formula & symmetry & theory & formation energy from the elements [eV/atom] \\
\hline
intermetallic Ag$_{3}$Zn$_{2}$ & #15 & r2SCAN meta-GGA & -0.03 \\